Formula & Space group & Case & Method & Remark & Result \\
\hline
amorphous gallium zinc oxide with an atomic Ga:Zn ratio of 1:1 & - & O atom (bonded to 2 Ga and 1 Zn; 2.80 Å from the defect) at interstitial H (charge -1; as a hydroxyl; nearest metals Zn at 2.4 Å, Ga at 2.5 Å, Ga at 2.6 Å, Zn at 2.7 Å and Ga at 3.0 Å) & LAK on r2SCAN geometries & such values missed their lab check; a learned potential made the glass; metals trap two of the electrons; includes a lasting rearrangement of the glass & electric quadrupole coupling constant C_Q of the O-17 nucleus -4.65 MHz \\
the aqueous oxidation of the Ge-Ge bond of Ge(OGeH3)3-GeH3 (a cluster model of germanium under its native oxide) by peracetic acid & - & 3 further explicit waters, etchant at 1 mol/L, multistep oxidation & LC-ωPBE-D3(BJ)/SMD//B3LYP-D4 & this method missed its lab check & Gibbs energy change ΔG for forming the prereaction complex from the separated reactants at 25 °C 12.2 kJ mol⁻¹; Gibbs free energy of the intermediate (adduct) relative to the separated reactants at 25 °C 36.5 kJ mol⁻¹; free energy of the second transition state (formation of the Ge-O bond, cleavage of the Ge-Ge and O-O bonds and 2 hydrogen transfers) with respect to the isolated reactants at 25 °C 127.4 kJ mol⁻¹; Gibbs energy ΔG of the post-reactive complex relative to the reactants at infinite separation (25 °C) -356.5 kJ mol⁻¹ \\
RhSi & Pnma & Co on Rh's site, rich limits set by the pure elements or spontaneous vacancies, ignoring other compounds & r²SCAN & not checked against measurements & Co impurity formation energy in the Rh-rich limit, referenced to bulk Co 1.02 eV; Co impurity formation energy in the Si-rich limit, referenced to bulk Co -0.67 eV \\
amorphous gallium zinc oxide with an atomic Ga:Zn ratio of 1:5 & - & Zn atom (bonded to 5 O at 1.99 to 2.23 Å), quenched structure 6, no defects & LAK on r2SCAN geometries & such values missed their lab check; a learned potential made the glass & C_Q(⁶⁷Zn) -11.9 MHz \\
otherwise H-covered 4H-SiC(000-1) & - & reaction Al(CH3)3(g) → Al(CH3)2* + CH3* (dissociative adsorption) at two neighbouring top atoms (bare C and bare C), 0.98 nm² cell & rev-vdW-DF2//r2SCAN+rVV10 & not checked against measurements; its electronic state is in doubt & reactant adsorption energy (negative if bound) -1.10 eV \\
an O dangling bond (backed by three Hf) near the interface of amorphous HfO2 on monolayer MoS2 & - & 1.8 Å into the amorphous HfO2 from interface 1, total charge 0, reaction: O-H → bare O + H on a nearby anion & HSE06+D3(BJ) + transition-state theory with a kT/h prefactor & one path at one site in one model; not checked against measurements & log10(k$_{forward}$ [s⁻¹]), ZPE included, at 125 °C 6.1; log10(k$_{forward}$ [s⁻¹]), ZPE included, at 400 °C 9.1; log10 of the ZPE-corrected reverse rate constant in s⁻¹ at 125 °C 0.7; log10 of the ZPE-corrected reverse rate constant in s⁻¹ at 400 °C 5.9 \\
gaseous Fe(PF3)3 & - & name: tris(trifluorophosphine)iron & binary-encounter-Bethe (BEB) theory on G0W0 levels//ωB97X-D3(BJ) & not checked against measurements & total electron-impact ionization cross section at the peak 22.3 Å²; electron energy at the ionization cross section maximum 110 eV \\
gaseous PEt2 & - & name: diethylphosphorus & binary-encounter-Bethe (BEB) theory on G0W0 levels//ωB97X-D3(BJ) & this method missed its lab check & total electron-impact ionization cross section at the peak 16.3 Å² \\
bixbyite In2O3 & Ia-3 & Mo on In's site next to interstitial O, charge +1, C1 symmetry, local vibrational mode: the 4th highest of 6, mostly of atoms other than the defect's O & r²SCAN & - & kinetic energy fraction of the mode localized on a Mo neighbor at 1.79 Å from the defect O 0.03 \\
the second transition state in the aqueous cleavage of the Si-O bond of Si(OH)F2-OSi(OH)3 (a cluster model of SiO2) by HF with H3PO4 & - & 3 further explicit waters, etchant at 1 mol/L, its parts already together, associative path; at this point: H transfer & B3LYP-D4/C-PCM & - & interatomic distance r(Si-O) for the bond to the departing group 1.890 Å; imaginary frequency magnitude 447 1/cm \\
α-cristobalite SiO$_{2}$ (101) with silanol number α$_{OH}$ = 4.9 nm⁻² (single silanols) & - & C atom (in C2H6OSSb; bonded to 3 H and C) of the adsorbed product of the step O-Sb(OEt)2* + H2S → O-Sb(OEt)(SH)* + EtOH (earlier: Sb(OEt)3 binds at O-H and loses OEt as EtOH), coverage 0.61 × 10¹⁴ cm⁻² & r2SCAN ΔSCF on r2SCAN+rVV10 geometries & its lab check passed, but had no case like this; the product may have lower forms; less sure, as electrons probably drifted into a level that the hole pulls down & C 1s core ionization energy (relative to the vacuum level of the surface with no adsorbate, calibrated using one experimental peak) 290.30 eV \\
cubic AlSb & - & substitutional S on the Sb site, BTE-RTA, T = 300 K, q = +1, n$_{def}$ = 1e20 cm⁻³, carrier-phonon scattering not included & r2SCAN + T-matrix and Boltzmann transport & this method missed its lab check on dopants that give free carriers; the defect's scattering is probably a little low & phonon frequency at 50% thermal conductivity accumulation 1.2 THz; phonon mean free path Λ corresponding to a normalized cumulative thermal conductivity of 50% 490 nm \\
2H-MoTe$_{2}$ & - & substitutional Ni on the Mo site & r2SCAN+rVV10 & - & d$_{min}$(Ni–Te), q = +1 2.58 Å; Ni off-site displacement, q = +1 0.05 Å \\
stibnite Sb$_{2}$S$_{3}$ & Pnma, #62 & interstitial Cu atom & HSE & a lower state may be missing; less sure for a partly filled d or f shell; this method missed its lab check & (-1/+1) CTL above the VBM 1.42 eV; (-1/+1) CTL below the CBM 0.42 eV \\
GaP & F-43m, #216 & primary P recoil, PKA bonded to 4 Ga, 144-atom supercell, T = 0 K, recoil about 3° off [100] and 52° from the direction to a bonded neighbor, impact parameter 1.8 Å with the Ga atom 4.2 Å ahead, single trajectory at a PKA energy of 13.1 eV & PBEsol on r2SCAN geometries & not checked against measurements & stored energy of the relaxed damage 6.71 eV \\
the reaction SiH3Cl* → SiH2Cl* + H* on Ru/Si-terminated CsCl-type RuSi(110) precovered with 13.4 O per nm² & - & 0.97 nm² cell & RPBE//rev-vdW-DF2 & the layer has a lower arrangement that the search missed; the surface itself rearranges; counts from the reactant's rearranged layer; may include a further rebuilding of the surface; it binds differently on the clean surface & transition-state energy relative to that on the clean surface, both referenced to the gas phase 2.92 eV \\
Σ27 (115)[1-10] symmetric tilt grain boundary in bcc Ta & - & - & RPBE & the same calculation in r2SCAN missed its lab check; may depend on the cell's size & interfacial energy of the grain boundary 1.379 J m⁻² \\
In diffusion along the Σ11 (113)[1-10] symmetric tilt grain boundary in fcc Rh & - & - & RPBE & the same calculation in r2SCAN missed its lab check & energy of the segregated solute minus that at its most stable site in bulk Rh -0.34 eV \\
the aqueous cleavage of the Si-O bond of Si(OH)3-OC2H5 (a cluster model of deposited SiO2) by HF with H3O⁺ & - & 3 further explicit waters, etchant at 1 mol/L, its parts already together, associative path & B3LYP-D4/C-PCM & this method missed its lab check & free energy rise between the two structures that determine the ωB97M-V barrier (25 °C) 62.4 kJ mol⁻¹ \\
zircon-type HfSiO$_{4}$ & - & substitutional Be on the Hf site, chemical potentials referenced to the elemental phases & HSE & a hybrid suits this metal reservoir poorly; not checked against measurements & defect formation energy with E$_{F}$ halfway between the VBM and CBM 6.67 eV; equilibrium charge state for a mid-gap Fermi level -2 e; E$_{form}$ at the VBM (q = +3) 8.34 eV; E$_{form}$ at the VBM (q = +2) 8.56 eV; E$_{form}$ at the VBM (q = 0) 10.79 eV; E$_{form}$ at the VBM (q = -2) 13.92 eV \\
Cl at a regular Si–Si bond near the interface of SiO$_{2}$ on Si$_{0.75}$Ge$_{0.25}$(001) held at the Si lattice constant by strain & - & 1.6 Å deep in Si$_{0.75}$Ge$_{0.25}$, measured from interface 1 & HISS & one site in one model; the passivant doesn't stay bonded at the defect; the defect moves or rebonds away from this site; its depth differs with its charge; not checked against measurements & passivation reaction energy E$_{r}$ (products minus reactants) using Cl$_{2}$ molecules as the reference, with the Fermi level halfway between the Si$_{0.75}$Ge$_{0.25}$ band edges -0.34 eV; passivation ΔE (exothermic negative) for reaction with HCl giving off 1/2 H$_{2}$, Fermi level at gap center of Si$_{0.75}$Ge$_{0.25}$ 0.68 eV \\
reaction Al(C2H5)2(acac)* → Al(C2H5)(acac)* + C2H5* on Al/Ru-terminated RuAl(110) & - & acac: acetylacetonate & RPBE//rev-vdW-DF2 & - & saddle-point energy with respect to the gaseous reactant 0.26 eV \\
isolated Ag adatom on V(110) & - & - & transition-state theory on r2SCAN+rVV10 with PBEsol's prefactor & this method missed its lab check on barriers; the slab's magnetism may be an artefact & adatom hop rate per path along the easy diffusion direction at 25 °C 1.1e+09 s⁻¹; adatom hop rate per path along the easy diffusion direction at 100 °C 4.6e+09 s⁻¹; adatom hop rate per path along the easy diffusion direction at 250 °C 2.3e+10 s⁻¹; adatom hop rate per path along the easy diffusion direction at 400 °C 5.5e+10 s⁻¹ \\
the aqueous cleavage of the Ta-O bond of TaO(OH)2-OTaO(OH)2 (a cluster model of Ta2O5) by HF2⁻ & - & no further explicit waters, etchant at 1 mol/L, a path on which the metal first binds the new group & r2SCAN-D4/SMD//B3LYP-D4 & this method missed its lab check; the change with temperature is unreliable; rough, as its top isn't a saddle; the metal has fewer neighbors than in many solids, so may react far more easily than its film; the metal may hold too few waters; with so few waters the barrier may be far off; ωB97M-V's barriers on metals are below measured ones; forms with a further bridge, which can be much lower, were left out & decadic logarithm of the Eyring–Polanyi rate per bond in s⁻¹ at 80 °C with etchant at 1 mol dm⁻³ 5.6 \\